r2SCAN meta-GGA run on Mo2CuAl5 (space group P4/mmm) finished: minimum plasma frequency over all directions = 1.68 eV, ħω_p (largest principal component) = 2.42 eV, a-axis plasma frequency = 1.68 eV, unscreened plasma frequency along b = 1.68 eV, unscreened plasma frequency along c = 2.42 eV, root mean square Fermi velocity = 4.69 10⁵ m/s